crystal	case	theory	remark	result
the gas-phase oxidative addition Rh(acac)(cod) + SiH2Cl2 → RhH(SiHCl2)(acac)(cod)	acac: acetylacetonate, cod: 1,5-cyclooctadiene	PBE0-D3(BJ)//ωB97X-D3(BJ)	the same calculation in ωB97M-V missed its lab check on activation energies	enthalpic barrier at 298 K from infinitely separated reactants along the singlet reaction path 1.8 kJ mol⁻¹
gaseous SeCl3	name: selenium trichloride	CCSD(T)//ωB97X-D3(BJ)	-	adiabatic EA 4.00 eV
hydrogen-passivated Si(100)-2×1 surface with a single H on every dimer atom	C atom (in C2H4O2; bonded to 2 O and C, and to Si of the surface) of reacted acetic acid (inserted into a surface Si-Si bond), coverage 0.85 per nm²	PBEsol ΔSCF on r2SCAN+rVV10 geometries	other products may be lower	BE(C 1s) relative to E_vac of the surface prior to adsorption (single-line experimental calibration) 292.00 eV
low-density a-InGaZnO4 model with ρ = 5.53 g·cm⁻³	O atom (bonded to 1 In, 1 Ga and 1 Zn; 2.76 Å from the defect) at an O vacancy holding one H (charge -1; as H on metal; the missing O was bonded to 3 In and 1 Ga; nearest metals Ga at 1.9 Å, In at 2.6 Å, In at 2.7 Å, In at 3.1 Å and Ga at 3.2 Å)	r2SCAN	such values missed their lab check; a learned potential made the glass; metals trap two of the electrons, and in HSE06 such forms are almost never as stable as charge +1; includes a lasting rearrangement of the glass	NQCC C_Q for ¹⁷O 4.44 MHz; electric-field-gradient (EFG) asymmetry η 0.62